DFT results

Zr5Mn4Cu (P4/mmm) | r2SCAN | Zr–Cu nearest-neighbor distance 2.83 Å | Zr–Mn nearest-neighbor distance 2.90 Å
RbH2Cl (Pmmn) | r2SCAN+rVV10 | d_NN(H–H) 0.75 Å | H–Cl nearest-neighbor distance 2.97 Å | Rb–H nearest-neighbor distance 3.18 Å
SrPd6As2 (P4/mmm) | r2SCAN | Pd–As nearest-neighbor distance 2.45 Å | d_NN(Pd–Pd) 2.77 Å | Sr–Pd nearest-neighbor distance 3.34 Å
In3Y2Si (Pmm2) | r2SCAN | In–Si nearest-neighbor distance 2.59 Å | d_NN(In–In) 2.74 Å | Y–Si nearest-neighbor distance 3.11 Å | Y–In nearest-neighbor distance 3.15 Å
Zn12Au6Ba (R-3m) | r2SCAN | d_NN(Zn–Zn) 2.55 Å | Au–Zn nearest-neighbor distance 2.60 Å | Ba–Zn nearest-neighbor distance 3.38 Å
Na4Ru(NO2)6·H2O (C2/c) | r2SCAN | H–O nearest-neighbor distance 0.97 Å | N–O nearest-neighbor distance 1.24 Å | Ru–N nearest-neighbor distance 2.05 Å | Na–O nearest-neighbor distance 2.34 Å
NiRa2PoO6 (R-3m) | r2SCAN+U | Ni–O nearest-neighbor distance 2.04 Å | Po–O nearest-neighbor distance 2.04 Å | Ra–O nearest-neighbor distance 2.90 Å
C10H14ClNO3 (P21) | r2SCAN+rVV10 | H–O nearest-neighbor distance 0.98 Å | H–N nearest-neighbor distance 1.03 Å | C–H nearest-neighbor distance 1.08 Å | C–O nearest-neighbor distance 1.21 Å | d_NN(C–C) 1.39 Å | H–Cl nearest-neighbor distance 2.11 Å
CsV3O6(SeO3)2 (P63) | r2SCAN | V–O nearest-neighbor distance 1.65 Å | Se–O nearest-neighbor distance 1.71 Å | Cs–O nearest-neighbor distance 3.12 Å
MnTeS2 (P2/m) | r2SCAN+rVV10 | Mn–S nearest-neighbor distance 2.32 Å | d_NN(Te–Te) 2.74 Å
TcYSr2O6 (P21/c) | r2SCAN | Tc–O nearest-neighbor distance 1.94 Å | Y–O nearest-neighbor distance 2.20 Å | Sr–O nearest-neighbor distance 2.54 Å
PdY4Se2S (P2/m) | r2SCAN | Y–Pd nearest-neighbor distance 2.78 Å | Y–S nearest-neighbor distance 2.80 Å | Y–Se nearest-neighbor distance 2.92 Å